Computed values

Within r2SCAN, ordered Mg0.25Cd0.75O (P-43m) (T/K = 300) is found to have a median free path (heat carriers) of 54 nm, a median speed (heat carriers) of 2.2 km/s and a median lifetime (heat carriers) of 21 ps. Ca2PtAlO6 (P2_1/c) (T/K = 600) was studied in r2SCAN, where its frequency below which heat is carried in 100 nm grains (50%) equals 88 cm-1 and its frequency below which heat is carried in 100 nm grains (90%) equals 214 cm-1.